A Ga atom occupying an Al lattice site complexed with a N atom occupying an O lattice site in alpha-alumina (charge +2, spin 1/2, about C1 symmetry, nucleus: O with 3 Al at 1.87 to 2.06 Å and 1 Ga at 2.01 Å, 2.54 Å from the atom with the most spin) was studied in r2SCAN on HSE06 geometries (remark: in a test radical the isotropic part was over 25% off the all-electron value), where its Fermi contact hyperfine coupling a_iso of ¹⁷O equals -10.0 MHz and its uniaxial hyperfine constant b of the oxygen-17 nucleus (A∥ = a + 2b) equals -9.17 MHz. A F atom occupying an O lattice site complexed with a N atom occupying an O lattice site in cubic yttrium oxide (charge +1, spin 1/2, about C1 symmetry, nucleus: O with 4 Y at 2.26 to 2.35 Å, 3.02 Å from the atom with the most spin) was studied in HSE, where its Fermi contact hyperfine coupling a_iso of ¹⁷O equals -9.86 MHz, its uniaxial hyperfine constant b of the oxygen-17 nucleus (A∥ = a + 2b) equals -5.27 MHz, its nuclear quadrupole coupling constant of ¹⁷O equals 0.68 MHz, its asymmetry parameter of the electric-field-gradient (EFG) tensor equals 0.33, its local spin population from Voronoi analysis equals 0.031 electrons and its Ns↑ − Ns↓ in the atom's PAW sphere equals 0.001 electrons. A Sc atom occupying a Zr lattice site complexed with an O monovacancy in baddeleyite (zirconia) (charge 0, spin 1/2, on the O site with 3 Zr at a mean 2.09 Å, about C1 symmetry, nucleus: O with 4 Zr at 2.16 to 2.28 Å, 2.21 Å from the atom with the most spin) was studied in HSE, where its Fermi contact hyperfine coupling a_iso of ¹⁷O equals -5.29 MHz, its uniaxial hyperfine constant b of the oxygen-17 nucleus (A∥ = a + 2b) equals -1.25 MHz, its nuclear quadrupole coupling constant of ¹⁷O equals -0.56 MHz, its asymmetry parameter of the electric-field-gradient (EFG) tensor equals 0.78, its local spin population from Voronoi analysis equals 0.009 electrons and its Ns↑ − Ns↓ in the atom's PAW sphere equals 0.001 electrons. Within DD-PBE0 on HSE06 geometries, a Li atom occupying a Zn lattice site complexed with a W atom occupying an In lattice site in IGZO (InGaZnO4) (P2/m) (Ga and Zn ordered in rows, charge 0, spin 1, on the In site with 6 O at a mean 2.19 Å, about C1 symmetry, nucleus: O with 1 W at 1.98 Å, 1 Li at 2.05 Å and 2 In at 2.17 to 2.21 Å, 1.98 Å from the atom with the most spin) (remark: sensitive to the k-mesh) is found to have a Fermi contact hyperfine coupling a_iso of ¹⁷O of -2.20 MHz, a uniaxial hyperfine constant b of the oxygen-17 nucleus (A∥ = a + 2b) of -3.75 MHz, a nuclear quadrupole coupling constant of ¹⁷O of 2.49 MHz and a local spin population from Voronoi analysis of 0.054 electrons. Au on Ga's site in beta-Ga2O3 (C2/m) (charge -1, spin 1/2, on the Ga site with 6 O at a mean 2.00 Å, about C1 symmetry, nucleus: O with 2 Ga at 1.80 Å and 1 Au at 2.09 Å, 2.09 Å from the atom with the most spin) was studied in HSE, where its Fermi contact hyperfine coupling a_iso of ¹⁷O equals -84.0 MHz, its uniaxial hyperfine constant b of the oxygen-17 nucleus (A∥ = a + 2b) equals -13.0 MHz, its nuclear quadrupole coupling constant of ¹⁷O equals 7.48 MHz, its asymmetry parameter of the electric-field-gradient (EFG) tensor equals 0.10, its local spin population from Voronoi analysis equals 0.081 electrons and its Ns↑ − Ns↓ in the atom's PAW sphere equals 0.010 electrons. A Rh atom occupying a Zn lattice site in zinc oxide (ZnO) (charge +1, spin 1, about C3v symmetry, nucleus: O with 3 Zn at 2.01 Å and 1 Rh at 2.07 Å, 2.07 Å from the atom with the most spin) was studied in PBEsol on HSE06 geometries, where its Fermi contact hyperfine coupling a_iso of ¹⁷O equals -1.06 MHz, its uniaxial hyperfine constant b of the oxygen-17 nucleus (A∥ = a + 2b) equals 1.05 MHz, its nuclear quadrupole coupling constant of ¹⁷O equals -3.11 MHz and its local spin population from Voronoi analysis equals 0.007 electrons. Within PBEsol on HSE06 geometries, an Al atom occupying a Ti lattice site complexed with a F atom occupying an O lattice site in rutile titanium dioxide (charge +1, spin 1/2, about C1 symmetry, nucleus: O with 2 Ti at 1.87 to 2.03 Å and 1 Al at 1.93 Å, 2.66 Å from the atom with the most spin) is found to have a Fermi contact hyperfine coupling a_iso of ¹⁷O of -2.80 MHz, a uniaxial hyperfine constant b of the oxygen-17 nucleus (A∥ = a + 2b) of -6.61 MHz, a nuclear quadrupole coupling constant of ¹⁷O of -1.55 MHz and a local spin population from Voronoi analysis of 0.041 electrons. An Y atom occupying a Ge lattice site complexed with an O monovacancy in hexagonal germanium dioxide (charge 0, spin 1/2, about C1 symmetry, nucleus: O with 2 Ge at 1.72 to 1.76 Å, 5.28 Å from the atom with the most spin) was studied in DD-PBE0 on HSE06 geometries (remark: this charge is never the stable one), where its Fermi contact hyperfine coupling a_iso of ¹⁷O equals -2.34 MHz, its uniaxial hyperfine constant b of the oxygen-17 nucleus (A∥ = a + 2b) equals -0.85 MHz, its nuclear quadrupole coupling constant of ¹⁷O equals -7.85 MHz and its local spin population from Voronoi analysis equals 0.004 electrons.